First-principles data

La2WN4 (space group Fddd) | r2SCAN | frequency ω of the strongest infrared-active mode 693 cm-1 | intensity of the strongest IR band 2272 km/mol | sum of IR intensities 9979 km/mol | highest infrared-active longitudinal optical mode frequency 813 cm-1
BaLa2ZnO5 (space group I4/mcm) | r2SCAN | ε(0) 31.0 [experiment: static permittivity = 20.3 (ceramic, at microwave frequency)]
KZnCrF₆ (space group P3̄1c) | r²SCAN+U | average vibrational frequency of the potassium atoms 128 cm-1 | average vibrational frequency of the zinc atoms 186 cm-1 | average vibrational frequency of the chromium atoms 338 cm-1 | average vibrational frequency of the fluorine atoms 301 cm-1
Cd4Al6O12S (space group I-43m), electrons | HSE06 with spin–orbit coupling | Seebeck coefficient S at T = 600 K and doping concentration 1e+18 cm⁻³ -467 μV K⁻¹ | Seebeck coefficient S at T = 600 K and doping concentration 1e+19 cm⁻³ -272 μV K⁻¹ | Seebeck coefficient S at T = 600 K and doping concentration 1e+20 cm⁻³ -106 μV K⁻¹
Tl₆HgBr₈ (space group R3̄) | r²SCAN+rVV10 | volume per atom 33.9 Å^3/atom
Sr10MgRu4O20 (space group I4/m), at 600 K | r2SCAN | cubic anharmonic force as a percentage of the harmonic force at classical thermal displacements 22 | percentage share of four-phonon interactions in the scattering of heat-conducting phonons 11
copper(I) dicyanamide (space group Cmcm), positive charge carriers (holes) | HSE06 with spin–orbit coupling | Seebeck coefficient S at T = 300 K and doping concentration 1e+18 cm⁻³ 676 μV K⁻¹ | Seebeck coefficient S at T = 300 K and doping concentration 1e+19 cm⁻³ 478 μV K⁻¹ | Seebeck coefficient S at T = 300 K and doping concentration 1e+20 cm⁻³ 280 μV K⁻¹ | Seebeck coefficient S at T = 300 K and doping concentration 1e+21 cm⁻³ 99 μV K⁻¹
Mg₂SnSiN₄ (space group I4̄2m) | r2SCAN | highest infrared-active longitudinal optical mode frequency 864 cm-1
Cu₂Al₂Te₃Se (space group C2), at 600 K | r²SCAN+rVV10 | lattice component of thermal conductivity (κ_l) 3.7 W m-1 K-1 | isotopically pure lattice thermal conductivity 3.7 W m-1 K-1 | phonon thermal conductivity κ_ph in grains of size 100 nm 2.1 W m-1 K-1 | lattice thermal diffusivity (D_lat) 2.3 mm²/s | constant-volume volumetric heat capacity ρc_v 1.59 MJ/(m³ K) | specific-heat-weighted anharmonic phonon linewidth in percent of frequency 4.3
SrGeTeO₆ (space group P312) | r2SCAN | average vibrational frequency of the strontium atoms 130 cm-1 | average vibrational frequency of the germanium atoms 281 cm-1 | average vibrational frequency of the tellurium atoms 261 cm-1 | average vibrational frequency of the oxygen atoms 481 cm-1
Ag₂SiSe₃ (space group Cmc2₁), positive charge carriers (holes) | HSE06 with spin–orbit coupling | Seebeck coefficient S at T = 900 K and doping concentration 1e+18 cm⁻³ 647 μV K⁻¹ | Seebeck coefficient S at T = 900 K and doping concentration 1e+19 cm⁻³ 449 μV K⁻¹ | Seebeck coefficient S at T = 900 K and doping concentration 1e+20 cm⁻³ 257 μV K⁻¹ | Seebeck coefficient S at T = 900 K and doping concentration 1e+21 cm⁻³ 112 μV K⁻¹
RuSbO₄ (space group I4₁md) | r2SCAN | mean force-constant self-term for Ru 483 N/m | mean force-constant self-term for Sb 485 N/m | mean force-constant self-term for O 244 N/m